compound; system; functional; transition-state level on the energy profile, with the gas-phase reactant as zero [eV]; ΔΔE_TS (covered − clean, each vs. gas phase) [eV]
reaction Mo(N(CH3)2)4* → Mo(CH3NCH2)(N(CH3)2)3* + H* on Mo(110) precovered with 11.4 H per nm²; slab cell with a surface area of 1.75 nm²; RPBE//rev-vdW-DF2; 1.31; 1.57